C1 Si1 [F4̄3m] (fully relaxed (111)[112̄] shear deformation) was studied in r²SCAN, where its d(Si–C) of the most stretched bond at shear strain γ = 38.5% equals 1.973 angstrom, its d(Si–C) of the most stretched bond at shear strain γ = 42% equals 1.987 angstrom, its d(Si–C) of the most stretched bond at shear strain γ = 45.5% equals 1.997 angstrom, its d(Si–C) of the most stretched bond at shear strain γ = 49% equals 2.008 angstrom and its d(Si–C) of the most stretched bond at shear strain γ = 52.5% equals 2.008 angstrom.